orthorhombic Al1 Cu1 (0 0 1) surface (Pmmn), 10.3 Å film; PBE+D4; E_vac − E_F: 4.27 eV
orthorhombic Co1 Ni1 Si2 (0 1 0) surface (Pmc2₁), 17.5 Å film; LDA; E_vac − E_F: 4.21 eV
monoclinic Li3 Mg2 (1 0 0) surface (C2/m), 21.6 Å film; PBE+D3(BJ); E_vac − E_F: 3.58 eV
tetragonal Ge1 Ni1 Pd1 (0 0 1) surface (P4/nmm), 12.4 Å film; r²SCAN; E_vac − E_F: 4.39 eV
Si1 Te2, 2D sheet; GGA-PBE; E_vac − E_F: 4.83 eV
NaYBi (I4/mmm), (100) surface, 6.7 Å film; GGA-PBE; E_vac − E_F: 3.24 eV
orthorhombic Hf1 Pt1 Si2 (0 1 0) surface (Pmn2₁), 11.5 Å film; GGA-PBE; E_vac − E_F: 3.82 eV
Ba2N (R-3m), (11-20) surface, 5.9 Å film; r²SCAN; E_vac − E_F: 2.10 eV
Ti3NbN4 (R-3m), (11-20) surface, 6.0 Å film; LDA; E_vac − E_F: 3.65 eV
orthorhombic Cu₂GeSe₃ (0 1 0) surface, 5.9 Å film; GGA-PBE; E_vac − E_F: 4.90 eV
orthorhombic ordered Hf₀.₅Ti₀.₅N (0 1 0) surface (Pmmn), 8.8 Å film; rev-vdW-DF2; E_vac − E_F: 2.62 eV
TiSi, (010) film, about 7 Å thick, with C for the outermost Si; r²SCAN; E_vac − E_F: 2.87 eV